DFT results

Co on Ge's site at the 90° Shockley partial in Ge (space group Fd-3m) (Burgers vector 1/6⟨112⟩, line along ⟨110⟩, glide plane (111), core structure: glide set, with the double-period reconstruction, one defect per 16.1 Å of line) was studied in r2SCAN, where its distance from Co to its nearest atom (at the core, charge -1) equals 2.31 Å, its Löwdin charge of Co (at the core, charge -1) equals 0.76 e, its Hirshfeld moment of Co (at the core, charge -1) equals 1.80 μB, its distance of its best site from the core's centre (charge -1) equals 0.7 Å and its excess Voronoi volume of its best site in the clean core (charge -1) equals 2.6 %.

an extra Co atom in hydrogenated amorphous silicon carbonitride (SiCN:H) with 39% H (charge -1, mean over cells' lowest sites) was studied in r2SCAN (remark: this method missed its lab check; the glass is a bond-switching model), where its distance from Co to its nearest atom equals 1.60 Å.

Interstitial Co at the 30° Shockley partial in cubic elemental silicon (space group Fd-3m) (Burgers vector 1/6⟨112⟩, line along ⟨110⟩, glide plane (111), core structure: glide set, with its core atoms paired along the line, one defect per 15.4 Å of line) was studied in r2SCAN, where its distance from Co to its nearest atom (in the bulk, charge +1) equals 2.41 Å, its Löwdin charge of Co (in the bulk, charge +1) equals 0.77 e and its Hirshfeld moment of Co (in the bulk, charge +1) equals 1.61 μB.

Within r2SCAN, amorphous HfO2 with one added Co atom (charge state +3, averaged over the lowest-energy site in each cell) (remark: this method missed its lab check; a learned potential made the glass) is found to have a distance from Co to its nearest atom of 1.82 Å.

Within r2SCAN, an extra Co atom in amorphous CaMgSi2O6 (charge +1, mean over cells' lowest sites) (remark: this method missed its lab check; a learned potential made the glass) is found to have a distance from Co to its nearest atom of 1.94 Å.

Within PBEsol, Co on Ru's site at the basal ⟨a⟩ edge dislocation in hexagonal elemental ruthenium (space group P63/mmc) (b = 1/3⟨11-20⟩, ξ ∥ ⟨1-100⟩, gliding on (0001), periodic images of the defect 9.3 Å apart along the line) is found to have a distance from Co to its nearest atom (in the bulk) of 2.61 Å and a Löwdin charge of Co (in the bulk) of 0.36 e.

amorphous HfSiO4 with one added Co atom (charge state -1, averaged over the lowest-energy site in each cell) was studied in r2SCAN (remark: this method missed its lab check; a learned potential made the glass), where its distance from Co to its nearest atom equals 1.95 Å.

Co on Ni's site at the 1/2⟨110⟩ edge dislocation in cubic nickel (space group Fm-3m) (b = 1/2⟨110⟩, line direction ⟨112⟩, slip plane (111), defect spacing of 8.7 Å along the line) was studied in RPBE, where its distance from Co to its nearest atom (in the bulk) equals 2.51 Å, its Löwdin charge of Co (in the bulk) equals 0.27 e and its Hirshfeld moment of Co (in the bulk) equals 1.79 μB.

Within PBEsol, Co on Cu's site at the 1/2⟨110⟩ edge dislocation in cubic copper (space group Fm-3m) (b = 1/2⟨110⟩, line direction ⟨112⟩, slip plane (111), defect spacing of 8.7 Å along the line) is found to have a distance from Co to its nearest atom (in the bulk) of 2.5 Å, a Löwdin charge of Co (in the bulk) of 0.00 e and a Hirshfeld moment of Co (in the bulk) of 1.19 μB.

Within r2SCAN, an added cobalt atom in borosilicate glass with B:Si = 4:15 (charge state 0, averaged over the lowest-energy site in each cell) (remark: this method missed its lab check; the glass is a bond-switching model) is found to have a distance from Co to its nearest atom of 1.79 Å.

Within r2SCAN, an extra Co atom in amorphous Al2O3 (charge +3, mean over cells' lowest sites) (remark: this method missed its lab check; a learned potential made the glass; an electronic state is unsure) is found to have a distance from Co to its nearest atom of 1.83 Å.

Within r2SCAN, a single Co impurity in hydrogenated a-SiC with 42% H (charge state +2, averaged over the lowest-energy site in each cell) (remark: this method missed its lab check; the glass is a bond-switching model; charge or spin leaves the guest in some cells) is found to have a distance from Co to its nearest atom of 1.57 Å.